DFT results

crystal	space group	case	observed	functional	remark	electron affinity [eV]
ordered Hf0.5Zr0.5O2	I-4m2, No. 119	(100) face, 6.0 Å thick film	-	optB88-vdW	-	3.0
TiPt2S2Se4	-	sheet	-	PBEsol	doubtful	4.9
NaLaO2	I41/amd	(001) surface, 11.4 Å film	-	PBE	-	1.0
CdS	P6_3mc, No. 186	(10-10) face, 10.9 Å thick film	CdS (wurtzite, P63mc): electron affinity = 4.73 eV	HSE06	-	4.2
Ba2YNbO6	-	(110) film, ~9 Å thick	-	PBEsol	-	3.0
CdTiBr3Cl3	-	sheet	-	PBE	-	5.6
AlSb	F-43m	(110) surface, 6.6 Å film	electron affinity = 3.6 eV (single crystal, (110) face, 300 K)	PBE	-	4.8
ordered GeAs0.5P0.5	-	silicon replacing arsenic (site 3 of 3) in a sheet, 11.1% Si substitution	-	PBE+D3(BJ)	doubtful	4.8
zinc-blende AlP	F-43m	(110) surface, 3.9 Å film	-	r2SCAN+rVV10	-	3.7
In2GaPAs2	P3m1	(11-20) surface, 8.3 Å film	-	PW91	-	4.0
PbBrI	R3m, No. 160	sheet, thickness of 2 layers	-	LDA	doubtful	3.9
rutile TiO2	P4_2/mnm, No. 136	(100) face, 9.2 Å thick film	TiO2 (rutile, P42/mnm): electron affinity = 4 eV (single crystal, derived from Au barrier height, assuming effective mass 9 m0, Au Schottky barrier)	LDA	-	5.5
ordered ZnS0.5Se0.5	Pmc2_1, No. 26	(010) face, 13.7 Å thick film	-	PBE	-	4.0
PbTiCl6	R3, No. 146	sheet, 1-layer-thick film	-	LDA	doubtful	5.7
GaN	-	(10-10) film, t ≈ 14 Å, outermost Ga atoms replaced with Al	-	PBE+D3	-	3.5
Sb2SeTe2	R3m	sheet, 3 layers	-	HSE03	doubtful	5.0
InAl3N4	P3m1	(11-20) surface, 4.8 Å film	-	PBEsol	-	4.2
GeSb2STe3	-	sheet	-	PBEsol	doubtful	4.7
cubic BAs	-	(110) face, 8.4 Å thick film	-	PBEsol	-	4.8
BaAg2SnS4	I222, No. 23	(001) face, 12.5 Å thick film	-	PBE	-	4.1
AgCl	-	(110) film, ~10 Å thick	-	HSE06	-	4.0
Ga5P4As	Cm	(010) surface, 7.9 Å film	-	PBE	-	4.0
ordered Hg0.5Zn0.5Se0.5Te0.5	R3m, No. 160	(11-20) face, 4.4 Å thick film	-	PBE	-	3.7
Hf4Se3S5	Cm	sheet, 2 layers	-	PBE+D3(BJ)	-	5.2